At the PBEsol on r²SCAN+rVV10 geometries level, a free-standing (001) film of 6 cation layers cut from polar orthorhombic (Pca21) ZrO2 (polar axis c, 1×2 cell, with 2 × (OH⁻ added on the positive face and H⁺ added on the negative face), doped with 1 Al for Zr and 1 interstitial H per 53 Å² cell, dopants in the outermost cation layer at the polarization's positive face) (remark: the same calculation in r2SCAN+rVV10 missed its lab check) shows an E(Al in the given layer) − E(Al at the film center) of -1.229 eV per Al.
At the LDA on r²SCAN+rVV10 geometries level, a free-standing (001) film of 6 cation layers cut from monoclinic (P21/c) HfO2 (2×1 cell, bare, doped with 2 Al for Hf and 1 O vacancy per 53 Å² cell, dopants in the outermost cation layer) (remark: the same calculation in r2SCAN+rVV10 missed its lab check) shows an E(Al in the given layer) − E(Al at the film center) of -1.356 eV per Al.